Calculated properties

formula & system & method & remark & work function φ [eV] \\
\hline
In$_{2}$O (indium suboxide) & ultrathin sheet, bilayer, 180° twist, In above subsurface In & rev-vdW-DF2 & - & 4.53 \\
PbZnSe2 & sheet, two layers, parallel, Se over a hollow & LDA & doubtful & 2.91 \\
Ti$_{2}$PSe$_{2}$ & ultrathin sheet, 2L, parallel orientation, Se eclipsing Se & r²SCAN & - & 5.44 \\
Co$_{2}$AsTe$_{2}$ & ultrathin sheet & r²SCAN+rVV10 & - & 4.76 \\